Computed values

When the etch step (*Si)2(*SiH)SiF + HF(g) + H2O(g) → (*Si)2SiF2 + *SiH2 + H2O(g) (HF breaking the Si-Si dimer bond, with H2O as the proton's relay; doped with As; As in place of a subsurface Si, two bonds from the site) on Si(100)-(2×1):H with one H per dimer atom (in-plane cell area of 1.18 nm²) is calculated with rev-vdW-DF2//r2SCAN+rVV10 (remark: r2SCAN+rVV10 missed its lab check on barriers; a higher saddle may lie on the way; a state is metallic, and so sensitive to the k-mesh; for very heavy doping, and the dopant's effect is uncertain by about 0.1 eV; the saddle covers only part of the step), the activation barrier (from the adsorbed state) is 1.07 eV, the transition-state energy (relative to the separated reactants) is 0.30 eV and the reverse barrier (from the adsorbed products) is 1.79 eV.
When the reaction O-SiMe3* + OH → O-SiMe2(OH)* + Me (ligand's substitution by a radical; following O-H* + SiMe3(NMe2) → O-SiMe3* + HNMe2; the grafted Si is bonded to one O of the surface) on alpha-cristobalite SiO2 (101) surface, single silanol coverage 4.9 /nm² (surface supercell of 1.63 nm²) is calculated with ωB97M-V//r2SCAN+rVV10 with a CCSD(T) cluster correction (remark: not checked against measurements; a barrierless path may exist; other bonds change too), the activation barrier (from an intermediate) is 1.51 eV, the transition-state energy (relative to the separated reactants) is 0.22 eV and the reverse barrier (from an intermediate) is 2.22 eV.